Simulation summary

Q: What does MS0 give for Rb2SnCd2Te4 [C2/m] (remark: doubtful)?
A: The mean electron mass is 0.35 m_e.

Q: What does DFT-PBEsol give for tetragonal In2OTe2 [I41md, no. 109]?
A: The mean electron mass is 0.13 m_e.

Q: What does DFT-r2SCAN give for tetragonal LiInS2 [P-4m2, no. 115]?
A: The mean electron mass is 0.25 m_e.

Q: What does DFT-PBEsol give for Cs3KPb4O6 [R3]?
A: The mean electron mass is 0.43 m_e.

Task: estimate the TPSS result for rhombohedral MgAlPSe [R3m, no. 160].
Answer: mean electron mass 0.38 m_e

Task: estimate the MGGAC result for tetragonal AuGaSe2 [P42/m, no. 84].
Answer: mean electron mass 1.01 m_e

Task: estimate the AM05 result for Y2GaAlN4 [I-4] (on the lattice of In2GaAlN4).
Answer: mean electron mass 0.74 m_e

Task: estimate the SCAN result for rhombohedral Ir4Sb3AsSe4 [R3, no. 146].
Answer: mean electron mass 0.33 m_e

Task: estimate the rVV10 result for orthorhombic Sn3MgO4 [Amm2, no. 38].
Answer: mean electron mass 0.34 m_e

Q: What does DFT (LDA) give for K2ZnO2 [I4/mmm]?
A: The mean electron mass is 0.63 m_e.

Task: estimate the rVV10 result for Ge2IBr3 [P-3m1].
Answer: mean electron mass 0.33 m_e

Q: What does rVV10 give for monoclinic ordered In0.5Al0.5O [Cm, no. 8]?
A: The mean electron mass is 0.42 m_e.

Task: estimate the DFT (LDA) result for Zn2In2O5 [R3m].
Answer: mean electron mass 0.15 m_e

Task: estimate the DFT-PBEsol result for orthorhombic ordered Sn0.75Si0.25O2 [Immm, no. 71].
Answer: mean electron mass 0.22 m_e

Q: What does DFT-PBEsol give for Ba4BiCl5 [Immm] (remark: doubtful)?
A: The mean electron mass is 0.40 m_e.

Q: What does DFT-PBEsol give for Ba3RaF8 [Pm-3m]?
A: The mean electron mass is 0.47 m_e.